Simulation summary

Q: What does ωB97X-D3(BJ) give for gaseous Hf(vinyl)(NMe2)3⁺ (doublet, cation of: tris(dimethylamido)(vinyl)hafnium)?
A: The max. bond angle N-Hf-N is 113 deg.